compound  system  method  remark  E_seg vs. interstitial solute in bulk Mo (E_seg < 0: segregation favored) [eV]
B at the Σ9 (221)[1-10] symmetric tilt grain boundary in bcc Mo  substituting on the most compressed Mo site, one solute atom per 0.89 nm²  r2SCAN  this method missed its lab check  -2.64
nitrogen at the coincidence-lattice interface of molybdenum (110) with the titanium-terminated (111) face of TiN  most stable interstitial site, one solute atom per 0.98 nm², matched at 14:13 surface cells, rotated by 0.8°, TiN strained by 0.2% and -2.7%  r2SCAN  not checked against measurements; an idealized interface, with no sites tried inside the TiN  -2.86